Crystal; Space group; System; observed; Functional; Remark; Result
AlCo2RuC; P4/mmm, #123; -; -; PBEsol+DMFT; -; "largest long-lived d-shell local moment in the paramagnetic state 0.313 μ_B; highest instantaneous on-site magnetic moment of the d electrons 1.478 μ_B; mass enhancement factor 1.637"
wurtzite manganese monotelluride; P63mc, #186; +1% biaxial strain in the (10-10) plane; "unstrained MnTe (hexagonal, P63/mmc): density = 6 g/cm³ (298 K); unstrained MnTe (wurtzite, P63mc): a = 4.48, c = 7.32 Å (298 K)"; PBEsol; not the ground state; "unit-cell edge length c 7.288 Å; ρ_calc 4.912 g cm⁻³; average nearest-neighbor distance 2.712 Å; minimum distance from Te to its nearest neighbors 2.712 Å; distance from tellurium to the furthest atom in its first coordination sphere 2.723 Å; lattice strain perpendicular to the (10-10) planes -1.195 %"
PdHf; Pmma, #51; -; -; r²SCAN; -; "ρ_calc 13.14 g cm⁻³; average nearest-neighbor distance 2.807 Å; lattice parameter a 4.585 Å; length of lattice vector b 3.123 Å; unit-cell edge length c 5.028 Å; average distance from the Hf site to its 12 nearest neighbors 2.980 Å"
CdK2GeTe4; I-42m, #121; -; -; HSE06; -; formation energy per atom -0.70 eV/atom